First-principles data

We ran MACE-MPA-0+D3(BJ) (machine-learned potential) on the point defect V_{Te}^{0} (site 2 of 3) in a sheet of ordered Sb2Se0.5Te2.5 (20-atom cell, from the pure elements) and found that its defect formation energy is 0.98 eV.

We ran r2SCAN on a two-dimensional crystal of ordered InSe0.75S0.25 [No. 12] (1 layer) (remark: doubtful) and found that its electron affinity is 4.26 eV.